Task: estimate the DFT-PBE result for Al₅TaTi₂ in P4/mmm.
Answer: D(E) averaged from about 0.2 eV below to about 0.2 eV above EF 0.500 states/eV per atom

Q: What does DFT-r2SCAN give for D022 tantalum trialuminide ((110) plane strained biaxially by -3.6%)?
A: The D(E) averaged from about 0.2 eV below to about 0.2 eV above EF is 0.117 states/eV per atom, the directionally averaged bare plasma frequency is 1.772 eV, the ρ0λ averaged over transport directions is 64.27 10⁻¹⁶ Ω m², the strain energy is 50.50 meV per atom and the half-trace of the in-plane stress tensor (compression negative) is -15.42 GPa.